Ga<sub>3</sub>AlNAs<sub>3</sub> [Pmm2, orthorhombic], neutral point defect V<sub>As</sub> (site 2 of 3), 32-atom host supercell, chemical potentials taken from the elemental phases
functional: mBEEF
remark: doubtful: it includes the strain energy of another functional's geometry
E<sub>form</sub>: 2.57 eV

Ag2CdGeTe3S [P1]
functional: mTASK
directionally averaged hole effective mass (harmonic mean): 0.281 m_e

SnGa<sub>2</sub>O<sub>4</sub> [Ama2, orthorhombic], point defect N<sub>O</sub> (site 1 of 3), substitution level 1/24
functional: DD-r2SCANH
calculated widest band gap in the vicinity of the Fermi level: 2.536 eV
calculated E<sub>LUMO</sub> − E<sub>HOMO</sub>: 1.982 eV
total spin moment per cell: 1 μ_B
largest local magnetic moment (spin contribution): 0.463 μ_B

TiS (titanium(II) sulfide) [P-6m2, hexagonal]
functional: HSE12
D(E) averaged from about 0.4 eV below to about 0.4 eV above E<sub>F</sub>: 0.105 states/eV per atom

IrIn<sub>3</sub> [Cmcm, orthorhombic], neutral point defect V<sub>Ir</sub>, indium-rich, 24 atoms/cell
functional: PET-MAD-S 1.6 (machine-learned potential)
E<sub>form</sub>: 0.14 eV

BaCuAs(001) [P2<sub>1</sub>3, cubic], 13.2 Å thick layer
functional: HSE06 hybrid DFT
CBM depth below vacuum: 1.85 eV

NaLa<sub>2</sub>TlSeS<sub>3</sub> [Pm, monoclinic]
functional: DFT (PBEsol)
incompressibility: 41 GPa

Cs<sub>2</sub>InBr<sub>2</sub>Cl<sub>3</sub> [Fmm2, orthorhombic]
functional: DFT (PBEsol)
m<sub>e</sub>*: 0.55 m_e

AuAl [P63/mcm]
functional: DFT (PBEsol)
D(E) averaged from about 0.4 eV below to about 0.4 eV above E<sub>F</sub>: 0.209 states/eV per atom

As<sub>2</sub>Se<sub>3</sub> (arsenic(III) selenide) [P-3m1, trigonal], two-dimensional structure, 2 ML
functional: HSE06+D3
average nearest-neighbour interatomic distance: 2.632 Å
vertical distance between the top and bottom atoms: 15.99 Å
mean interlayer d-spacing: 9.611 Å

AgHS [Ama2], (110) surface, 6.5 Å film
functional: r2SCAN meta-GGA
calculated bandgap energy: 2.54 eV

CaRuIrSi<sub>2</sub> [I-4m2, tetragonal], neutral point defect V<sub>Ir</sub>, calculated in a cell of 25 atoms
functional: r2SCAN meta-GGA
mean outward relaxation of the nearest neighbours around the defect: -0.022 Å
maximum host-atom displacement Δr<sub>max</sub>: 0.050 Å

In<sub>8</sub>TeS<sub>2</sub>Se<sub>5</sub> [P3m1, trigonal]
functional: DFT-LDA
calculated E<sub>LUMO</sub> − E<sub>HOMO</sub>: 0.084 eV

InGaSSe [P3m1, trigonal], two-dimensional structure, 2 ML
functional: HISS
m<sub>e</sub>*: 0.20 m_e

Cu<sub>2</sub>MoBr<sub>6</sub> [R-3, rhombohedral], two-dimensional structure, 2 ML
functional: HSE03
net magnetic moment μ: 0.22 μB per atom

Ru<sub>2</sub>NiAl<sub>3</sub>(110) [P4/mmm, tetragonal], 8.4 Å thick layer
functional: HSE06 hybrid DFT
calculated bandgap energy: 0.00 eV